Simulation summary

Within DFT-r2SCAN, tetragonal Ti2ON (I41/amd, No. 141) is found to have a K_0 of 240 GPa.
tetragonal Pd2InBi2 (I4/mmm, No. 139) was studied in DFT-r2SCAN, where its K_0 equals 59 GPa.
Within r2SCAN+rVV10, CdPO3 (R-3) is found to have a K_0 of 49 GPa.
Within DFT-r2SCAN, MnBe4Al (F-43m) is found to have a K_0 of 123 GPa.
Cu4Ga (I4/m) was studied in DFT-r2SCAN, where its K_0 equals 152 GPa.
Within DFT-PBE, Rh2SF (P-6m2) is found to have a K_0 of 116 GPa.
Within DFT-r2SCAN, orthorhombic BaMgTaN3 (Imm2, No. 44) is found to have a K_0 of 132 GPa.
Gd6AuBi2 (P-62m) was studied in DFT-r2SCAN, where its K_0 equals 60 GPa.
Within DFT-r2SCAN, orthorhombic MoReB (Fmmm, No. 69) is found to have a K_0 of 355 GPa.
Within DFT-PBE, cubic Be5Al (F-43m, No. 216) is found to have a K_0 of 114 GPa.
AlB2-type niobium diboride was studied in DFT-PBE, where its K_0 equals 288 GPa.
Within DFT-PBE, Ni2TaAl (Fm-3m) is found to have a K_0 of 193 GPa.
Within r2SCAN+rVV10, orthorhombic LiTlTe (Pnma, No. 62) is found to have a K_0 of 26 GPa.
monoclinic U2CoOs (C2, No. 5) was studied in DFT-r2SCAN, where its K_0 equals 178 GPa.
monoclinic Eu2I3Br (P21/m, No. 11) was studied in r2SCAN+rVV10, where its K_0 equals 29 GPa.
Within DFT-r2SCAN, tetragonal LuCr2Si2 (I4/mmm, No. 139) is found to have a K_0 of 105 GPa.
cubic LiNbCo2H6 (Fm-3m, No. 225) was studied in DFT-r2SCAN, where its K_0 equals 153 GPa.
orthorhombic BaTa2Se3S (Cmm2, No. 35) was studied in r2SCAN+rVV10, where its K_0 equals 75 GPa.
Within DFT-r2SCAN, tetragonal NiV2N2 (I4/mmm, No. 139) is found to have a K_0 of 227 GPa.
Within r2SCAN+rVV10, Ra2CdAs2 (Cmc21) is found to have a K_0 of 37 GPa.
Within DFT-PBE, orthorhombic SmMn2SiC (Cmcm, No. 63) is found to have a K_0 of 143 GPa.
orthorhombic CaPtHg2 (Cmcm, No. 63) was studied in DFT-r2SCAN, where its K_0 equals 75 GPa.
Within DFT-PBE, β-LiAl (Fd-3m) is found to have a K_0 of 48 GPa.
Within DFT-r2SCAN, ThNi2Al3 (P6/mmm) is found to have a K_0 of 132 GPa.
tetragonal MgPt2Ga (I4/mmm, No. 139) was studied in DFT-r2SCAN, where its K_0 equals 171 GPa.
Within DFT-r2SCAN, rhombohedral Re2RuRh2 (R3m, No. 160) is found to have a K_0 of 328 GPa.
Within DFT-r2SCAN, trigonal Ca2(CN2)F2 (P-3m1, No. 164) is found to have a K_0 of 81 GPa.
Within DFT-r2SCAN, Sc7Pt2Te2 (Imm2) is found to have a K_0 of 83 GPa.
CsSbClF3 (I-42m) was studied in r2SCAN+rVV10, where its K_0 equals 20 GPa.
AuCu3-type YIn3 (Pm-3m, No. 221) (no spin) was studied in DFT-r2SCAN, where its K_0 equals 61 GPa.
tetragonal LiPt2Si (I4/mmm, No. 139) (no spin) was studied in DFT-r2SCAN, where its K_0 equals 191 GPa.
Within DFT-r2SCAN, BeWO4 (I41/a) (no spin) is found to have a K_0 of 250 GPa.